DFT results

Crystal, Space group, Case, Functional, Result
ordered Mg0.2Hg0.8Se0.2Te0.8, Imm2, "neutral Vac_Te (site 3 of 4), 30-atom cell, chemical potentials of the pure elements", PET-OMAD-S (machine-learned potential), E_form 1.71 eV
Co3NiCu3, R3m, -, EAM (force field), bulk modulus B0 146 GPa